Q: What does r²SCAN ΔSCF on r²SCAN+rVV10 geometries give for a Si atom (in C6H16NSi; bonded to 2 H and N, and to O of the surface) of reacted SiH3(NiPr2) (split into C6H16NSi (on O) and H (on Si)) on non-crystalline SiO₂ carrying 4.1 OH per nm² of surface (coverage 0.69 per nm²) (remark: not checked against measurements; one small patch, and a learned potential made the glass; the surface is metastable, as it has a lower form; other products may be lower)?
A: The Si 2p3/2 core-level shift (CLS) referenced to Si coordinated by 3 H and N in gas-phase SiH₃(NiPr₂) is 1.10 eV, the initial-state part of the Si 2p3/2 shift (relative to Si bonded to 3 H and N in gaseous SiH3(NiPr2)) is 1.72 eV and the final-state (screening) part of the Si 2p3/2 shift (relative to Si bonded to 3 H and N in gaseous SiH3(NiPr2)) is -0.62 eV.